At the LDA level, a (100) slab of Co1 Pd1 (space group #59) (slab thickness = 7.9 Å) shows a net magnetic moment of 1.12 μB/atom. According to HSEsol, Ge1 Sb2 Se4 (space group #160) has a theoretical band gap of 0.48 eV. At the r2SCAN+rVV10 level, an isolated sheet of Ge1 Sb2 Se1 Te3 (space group #160) (layer number N = 1) (remark: doubtful) shows an electron affinity of 4.91 eV. At the LDA level, neutral V_P in B2 N1 P1 (space group #160) (periodic cell with 28 atoms) (remark: doubtful) shows a theoretical widest gap near the Fermi level of 0.942 eV. At the PET-OMAD-S (machine-learned potential) level, a (001) slab of Au1 Cu2 Sn1 (space group #63) (slab thickness = 4.4 Å) shows a surface energy of 0.92 J/m2. According to PBEsol, Sn2SiGeO8 (space group Immm) has a volume of 10.7 Å³/atom. According to PBE, neutral V_S (site 1 of 4) in ordered W0.25Mo0.75S2 (space group #25) (24-atom cell, chemical potentials of the pure elements) (remark: doubtful: it includes the strain energy of another functional's geometry) has a formation energy of 2.70 eV. At the HSE06@PBE level, a (010) slab of lanthanum lutetium oxide (space group #11) (slab thickness = 7.5 Å) shows a theoretical band gap of 4.54 eV. When bulk LaLuO3 (perovskite, Pnma) is measured, the optical gap is 5.6 eV. At the GFN1-xTB (tight binding) level, Al6 As2 In1 P5 (space group #44) shows a bulk modulus of 68 GPa. At the r2SCAN+D3(BJ) level, S1 Se1 Zr1 (space group #12) (remark: doubtful) shows a hole mass (harmonic mean over directions) of 0.436 m_e. At the PET-OMAD-S (machine-learned potential) level, neutral V_Sn (site 1 of 4) in ordered Sn0.5Ge0.5 (space group #156) (supercell of 32 atoms, under germanium-rich conditions) shows a formation energy of 2.44 eV. At the PET-OMAD-S (machine-learned potential) level, a neutral N interstitial in Ti5Te4 (space group I4/m) (27-atom cell, Te-rich) shows a formation energy of -3.55 eV. At the PBE level, neutral V_Al (site 3 of 3) in Al3 Ga4 Sb7 (space group #8) (periodic cell with 42 atoms) shows a theoretical gap between filled and empty levels of 0.000 eV. At the PBE level, alpha′-CoFe shows a formation energy of -0.06 eV/atom. According to PBE, a sheet of Bi4Te5S has a theoretical band gap of 0.96 eV. At the HSE06@PBE level, a (0001) slab of alpha-gallium oxide (space group #167) (slab thickness = 9.0 Å) shows an electron affinity of 3.61 eV. When Ga2O3 (C2/m) is measured, the electron affinity is 4 eV (approximate). According to PBE, a (100) slab of As1 Ba1 Fe2 P1 (space group #107) (slab thickness = 5.8 Å) (remark: doubtful) has a density of states within about 0.2 eV of the Fermi level of 1.235 states/eV per atom. At the WC level, t-hafnium oxide shows a theoretical band gap of 4.57 eV. Measurements on HfO2 (monoclinic, P21/c) find a band gap of 5.8 eV. According to LDA, neutral V_Co in B2 cobalt aluminide (supercell of 32 atoms, under aluminum-rich conditions) (remark: doubtful: it includes the strain energy of another functional's geometry) has a formation energy of 0.13 eV. According to HSE06@PBE, Li2PdO2 (space group Immm) has a theoretical band gap of 2.98 eV. According to rev-vdW-DF2, an isolated sheet of C1 Te2 Ti2 (space group #139) (2 layers thick) has a mean distance to the nearest neighbour of 2.378 Å, a height between the outermost atoms of 10.46 Å and a mean spacing of the layers of 6.536 Å. According to r2SCAN, Pt_Co in α-cobalt (space group #194) (1-in-36 replacement) (remark: doubtful: it includes the strain energy of another functional's geometry) has a substitution energy of -0.25 eV. According to PET-MAD-S 1.6 (machine-learned potential), the (10-10) surface of NbSiC2 (space group P63mc) (13.7 Å film) has a surface energy of 1.70 J/m2. According to PBE, Ag_Cd in rock-salt cadmium sulfide (1-in-16 replacement) (remark: doubtful) has a net spin moment of the cell of 0.009 μB and a largest spin moment on one atom of 0.001 μB. At the PET-OMAD-S+D3(BJ) (machine-learned potential) level, As6 In7 Sb1 (space group #119) shows a bulk modulus of 57 GPa. According to r2SCAN, a (11-20) slab of Er1 Se1 Te1 Tl1 (space group #160) (slab thickness = 4.3 Å) has a largest spin moment on one atom of 2.949 μB. According to HSE06, a (10-10) slab of Se1 Sn3 Te2 (space group #164) (slab thickness = 7.6 Å) has a theoretical smallest direct gap of 0.952 eV. At the PBEsol level, the (110) surface of BN (space group F-43m) (5.1 Å film) shows an electron affinity of 4.01 eV. As measured, BN (cubic, F-43m) has an electron affinity of -0.3 eV. According to PBE+D3(BJ), a (11-20)-oriented slab of zinc selenide (ca. 8 Å thick) has an electron affinity of 3.76 eV. At the r2SCAN level, Ag1 In1 Ni2 (space group #187) shows a volume of 16.2 Å³/atom. At the revPBE level, a (110) slab of palladium (space group #225) (slab thickness = 12.5 Å) (remark: doubtful) shows a density of states within about 0.2 eV of the Fermi level of 2.293 states/eV per atom. According to LAK, Sb_Mo in Mo1 S4 Ta1 (space group #187) (1-in-4 replacement) (remark: doubtful) has a density of states within about 0.4 eV of the Fermi level of 0.420 states/eV per atom.